P replacing S (P_S) (8-fold site) in Rb₆HgS₄ in P6₃mc (1-in-16 replacement) was studied in PET-OMat-S (machine-learned potential), where its substitution energy equals 2.61 eV.